SevenNet-0 (machine-learned potential) gives NaBiTi₂O₆ (space group P4mm) (at 8 GPa) a volume of 11.7 Å³ per atom.
PET-OMat-S (machine-learned potential) gives HfAg₃ (space group Pm3̄m) a longitudinal speed of sound in a polycrystal of 3.377 km/s, a transverse speed of sound in a polycrystal of 1.246 km/s and an elastic Debye temperature of 157.7 K.